{"compound": "amorphous Ti0.33(Si,Ge)0.67 contact to Si0.5Ge0.5 with S substituting for Si in the film (site 1 of sample 4, neighbours: 3 Ti, 3 Ge)", "method": "PET-MAD (a learned potential, unrelaxed)", "segregation energy from the bulk [eV]": -1.38}
{"compound": "Ru (10-15) grain boundary (structure 2)", "method": "LDA (CP2K, unrelaxed, minimal basis)", "specific resistance [fΩ m²]": 0.4928}
{"compound": "the insertion of AlCl into H3SiH2Si-Cl", "method": "MP2 (Psi4)", "binding energy of the complex [kJ/mol]": 14.58, "insertion barrier [kJ/mol]": 52.98, "reaction energy [kJ/mol]": -149.67}
{"compound": "O jump along Ge–CH2–Si(IV) (substitutional Ge at one Si(IV) site and CH2 at the O site) in +5.0%-strained amorphous SiO2 (model B, across 48: Si–O–Si = 164°)", "method": "PET-MAD (a learned potential)", "energy change in the hop [eV]": -0.451, "migration barrier [eV]": 1.01}
{"compound": "Ga hopping along O-Y(for Si⁴⁺)-O at a Si(110)/SiO2 interface, model C (around 2: Si-O-Si 123° and 140°) at +4.5% strain", "method": "PET-MAD (a learned potential)", "energy change in the hop [eV]": 0.117, "migration barrier [eV]": 0.168}
{"compound": "oxygen on W(110) at +1% strain", "method": "PET-MAD (a learned potential)", "O adsorption energy at 1/4 ML [eV]": -4.85, "O adsorption energy from 1/4 to 1/2 ML [eV]": -5.01, "O adsorption energy from 1/2 to 1 ML [eV]": -4.40, "upright O vibration at 1/4 ML [cm⁻¹]": 494}
{"compound": "insertion of SnCl(CH3) into the H3Sn–NH2 bond", "method": "ωB97M-V (Psi4, def2-TZVPD)", "binding energy of the complex [kJ/mol]": 98.84, "insertion barrier [kJ/mol]": -9.49, "reaction energy [kJ/mol]": -98.83}
{"compound": "gallium impurity occupying silicon site 1 in plane 3, surrounded by 4 Si, at an amorphous Co0.50Si0.50 contact on silicon (sample 3)", "method": "r2SCAN (our DFT code, unrelaxed, k points: 4)", "segregation energy from the bulk [eV]": -0.272, "shift of the electron barrier [eV]": 0.390}